Computed values

According to r²SCAN, TaCo2B4 (Immm) has a bulk modulus K of 314 GPa. According to r²SCAN, Al3 Ca2 Na1 Si3 (P-62m) has a formation energy from the elements of -0.30 eV per atom. According to GGA-PBE, Sb3 Sr5 (P63/mcm) has a density of 4.49 g/cc, an energy above the convex hull of competing phases of -41 meV atom⁻¹, an atomization energy per atom of 3.03 eV per atom and a N(EF) of 0.13 per eV per atom. According to r²SCAN, F4 Re1 (P-1) has an average volume per atom of 14.8 Å³ per atom. At the GGA-PBE level, Heusler Ni2CuSn shows a density of 9.26 g/cc, an energy above the convex hull of competing phases of 39 meV atom⁻¹, an atomization energy per atom of 4.18 eV per atom and a N(EF) of 0.56 per eV per atom. At the r2SCAN+U level, Mg5 O8 V3 (P2) shows a largest atomic magnetic moment of 2.19 μB, a magnetisation μ0M of 0.00 T and a ferromagnetic stabilization energy relative to the lowest competing magnetic order of -216 meV per magnetic atom. According to r²SCAN, Bi1 Cs1 Pb1 (Imm2) has a density of 6.85 g/cc, an energy above the convex hull of competing phases of -43 meV atom⁻¹ and an atomization energy per atom of 2.35 eV per atom. According to PBE0, Mn3CrO6 (Ia-3) has a calculated direct gap Eg^dir of 3.67 eV and a density of 5.06 g/cc. According to PET-OMat corrected by r2SCAN, Be14 Ni3 Sc2 (R-3m) has a volumetric latent heat ρL_f (with ρ of the cold crystal) of 2.90 kJ/cm³. At the r²SCAN level, Br1 O3 Se1 Tm1 (P21/m) shows a density of 5.04 g/cc and an energy above the convex hull of competing phases of -8 meV atom⁻¹. At the r²SCAN level, Cr1 H4 Sc1 (P4/mmm) (ISPIN = 1) shows a density of 3.96 g/cc, an atomization energy per atom of 3.08 eV per atom and a N(EF) of 0.52 per eV per atom. According to r2SCAN with independent particles and HSE06's gap, at long wavelengths, O4 Rh1 V1 (P21) (gap: HSE06, wavelength: 589, thickness: 500) has a long-wavelength refractive index (IPA) of 3.35 and a static birefringence Δn (IPA) of 0.551. According to r2SCAN+U+rVV10, Br5 Mn4 N1 (P-3m1) (remark: the magnetic order is undecided) has a largest atomic magnetic moment of 4.55 μB, a magnetisation μ0M of 0.00 T and an absolute spin polarisation at the Fermi level of 0.0 %. According to r2SCAN+rVV10, Be1 N1 Na1 (P63/mmc) has an average volume per atom of 9.8 Å³ per atom. At the GGA-PBE level, CuPtO2 (Pmmm) shows a density of 9.80 g/cc, an atomization energy per atom of 4.29 eV per atom and a N(EF) of 0.44 per eV per atom. According to r2SCAN+U, F6 K1 Ni2 (P4/mmm) has a net spin moment of 0.33 μB/atom.